Computed values

Q: What does r²SCAN give for dicalcium stannate [P6̄2m]?
A: The density is 4.91 g/cm³, the energy above competing phases is 41 meV/atom and the cohesive energy is 5.38 eV/atom.

Task: estimate the r²SCAN result for Al₆Ga₉Tl₂Sr₆Ge₃₁ [R32].
Answer: density 5.29 g/cm³, energy above competing phases 55 meV/atom, cohesive energy 3.58 eV/atom and states at Fermi level 0.23 per eV per atom

Q: What does optB86b-vdW give for TiSiTe [P3̄m1]?
A: The density is 5.42 g/cm³, the energy above competing phases is 204 meV/atom and the states at Fermi level is 0.37 per eV per atom.

Task: estimate the r2SCAN+rVV10 result for Cd₃MgSb₂As₆ [P1].
Answer: density 5.60 g/cm³, energy above competing phases 34 meV/atom and cohesive energy 2.65 eV/atom

Q: What does r2SCAN+rVV10 give for niobium(IV) fluoride [I4/mmm]?
A: The density is 4.29 g/cm³, the energy above competing phases is 21 meV/atom and the cohesive energy is 5.31 eV/atom.
In experiments on NbF4 (I4/mmm), the density is 4.01 g/cm³ (powder, directly observed density).

Q: What does r2SCAN+U give for Au₂CuO₄ [I4₁/a]?
A: The density is 10.31 g/cm³ and the energy above competing phases is 0 meV/atom.

Task: estimate the r2SCAN+D4 result for HgBi₂S₄ [C2/m].
Answer: density 6.91 g/cm³
When HgBi2S4 (grumiplucite, C2/m) is measured, the density is 7 g/cm³ (calculated from X-ray cell).

Q: What does r²SCAN give for AgZnIn4 [I422]?
A: The density is 7.91 g/cm³, the energy above competing phases is 35 meV/atom, the cohesive energy is 2.33 eV/atom and the states at Fermi level is 0.35 per eV per atom.

Q: What does r²SCAN give for SnTi₂O₆ [P3̄1m]?
A: The density is 5.33 g/cm³, the energy above competing phases is 45 meV/atom and the cohesive energy is 6.09 eV/atom.

Task: estimate the r²SCAN result for PtTa₄P [P4/mcc].
Answer: density 15.98 g/cm³, energy above competing phases 104 meV/atom, cohesive energy 7.34 eV/atom and states at Fermi level 0.81 per eV per atom

Task: estimate the r²SCAN result for Nb₂Ti₆CN₇ [R3̄m].
Answer: density 6.12 g/cm³, energy above competing phases 35 meV/atom, cohesive energy 6.80 eV/atom and states at Fermi level 0.41 per eV per atom

Q: What does r²SCAN give for Sn₂Co₂₀CrB₆ [Fm3̄m]?
A: The density is 8.75 g/cm³, the cohesive energy is 4.96 eV/atom and the states at Fermi level is 0.842 per eV per atom.

Q: What does r2SCAN+rVV10 give for CuZnGe3P5 [P1]?
A: The density is 4.33 g/cm³, the energy above competing phases is 7 meV/atom and the cohesive energy is 3.76 eV/atom.

Q: What does optB86b-vdW give for AuAgS₂ [C2/m]?
A: The density is 7.55 g/cm³, the energy above competing phases is -4 meV/atom and the states at Fermi level is 0.12 per eV per atom.

Q: What does PBEsol give for La4Sb3 [I4/mmm]?
A: The density is 6.64 g/cm³ and the states at Fermi level is 0.72 per eV per atom.

Q: What does r2SCAN+rVV10 give for RaLiN [P2₁3]?
A: The density is 7.54 g/cm³, the energy above competing phases is 34 meV/atom and the cohesive energy is 3.13 eV/atom.